Formula	Case	Method	Remark	Result
bare NiSi(010), in the setting Pnma, whose b is the shortest axis	surface Si atom (bonded to 4 Ni and Si, and to F of the adsorbate; level with the adsorbate-free surface's top heavy atom) beside intact adsorbed WF6, coverage 0.89 per nm²	r2SCAN ΔSCF on r2SCAN+rVV10 geometries	its lab check passed, but had no case like this; the thin slab distorts; the surface is metastable, as it has a lower form; partly dissociated, with a bond stretched by over 18%; at best metastable, as a reacted form is lower	binding energy E$_b$ of the silicon 2p3/2 level with respect to the Fermi energy after calibration to one experimental line 100.19 eV; Si 2p3/2 CLS relative to the substrate component 0.62 eV; Si 2p3/2 BE shift from the substrate line (initial-state part only) 0.42 eV; final-state (screening) contribution to the Si 2p3/2 binding energy shift from the substrate line 0.20 eV
gas-phase reaction Hf(CH3O)3Cp + Si(NH2)4 → Hf(CH3O)3(NH2) + Si(NH2)3(cyclo[CHCHCHCHCH])	second reactant: a molecular model of an amino group; surface modeled: silicon nitride	ωB97X-D3(BJ)	-	r(Hf–N) for the bond formed in the first product 2.06 Å; first-product Mayer bond order for the newly created Hf–N bond 1.02; Hirshfeld charge q(Hf) in the first product 0.85 e; r_Si–C (new bond in product 2) 1.91 Å; MBO of the newly formed Si–C bond in product 2 0.92; Hirshfeld atomic charge of Si in the second reaction product 0.45 e
non-crystalline In-Zn oxide of metal composition In:Zn = 1:1	Zn atom (bonded to 4 O at 1.95 to 2.05 Å), defect-free, quenched sample 2	r2SCAN with semicore states	such values missed their lab check; a learned potential made the glass	⁶⁷Zn C_Q 28.3 MHz
amorphous SiO2 with 4.1 OH per nm²	reaction Ru(tmm)(CO)3 → Ru(tmm)(CO)2* + CO (Ru(tmm)(CO)3 = tricarbonyl(trimethylenemethane)ruthenium) at a full inhibitor layer of 2,2,6,6-tetramethyl-3,5-heptanedione (enol) (bound by Hthd + OH* → C11H19O2* + H2O; 1.4 per nm²), 1.45 nm² cell	r2SCAN+rVV10	not checked against measurements; an unconfirmed saddle; one patch of a glass that a learned potential made; the reference layer relaxed to a lower form; the slab has a lower form	saddle-point energy relative to the isolated reactants 1.70 eV; activation barrier from the adsorbed state 2.26 eV; ΔE$_{TS}$ = E$_{TS}$(with inhibitor) − E$_{TS}$(without inhibitor), best site on each surface 0.67 eV
NF3 adsorbed on fluorinated α-Al2O3(0001), with 15.3 bridging F per nm²	coverage 0.73 per nm², intact	RPBE-D3//r2SCAN+rVV10	not checked against measurements	adsorbate binding energy E$_b$ (more negative = stronger binding) -0.09 eV
low-density amorphous structure of InGaZnO$_4$ at 5.53 grams per cubic centimetre	Zn atom (bonded to 4 O; 3.44 Å from the defect) at interstitial H (charge -1; as H on metal; nearest metals Zn at 1.7 Å, In at 1.9 Å, Ga at 3.1 Å, Ga at 3.4 Å and Zn at 3.4 Å)	r2SCAN	not checked against measurements; a learned potential made the glass; usually not the lowest form at this charge; without the cell's charged background, about 0.2 eV higher per unit of positive charge; with the core hole its sign may differ	Zn 1s binding energy shift in the initial-state approximation, relative to the Zn mean in the pristine film 0.29 eV; defect-induced initial-state shift in the Zn 1s binding energy of the same atom 0.01 eV
In_i in amorphous Al$_2$O$_3$	charge +3, mean over cells' lowest sites	r2SCAN	a learned potential made the glass	Bader partial charge of indium 1.96 e; total spin moment M$_{tot}$ 0 Bohr magnetons
HCl adsorbed on amorphous Si3N4 with 4.3 NH2 and 4.3 NH per nm²	coverage 0.86 per nm², reacted: split into Cl (unbound) and H (on N), 1 Cl-H bond opened	RPBE-D3//r2SCAN+rVV10	not checked against measurements; one small patch, and a learned potential made the glass; the surface is metastable, as it has a lower form; other products may be lower	adsorption energy of the reacted state relative to the gas-phase molecule (negative if exothermic) -1.30 eV